Simulation summary

Task: estimate the HSE06 on r2SCAN+rVV10 geometries result for a free-standing (010) film of 6 cation layers cut from polar orthorhombic (Pca21) Hf0.5Zr0.5O2 (polar axis c, Hf and Zr in alternate planes, 1×2 cell, bare) (remark: not checked against measurements; it may have no barrier to the lower form; only metastable).
Answer: absolute vacuum-level difference between the two surfaces 0.84 eV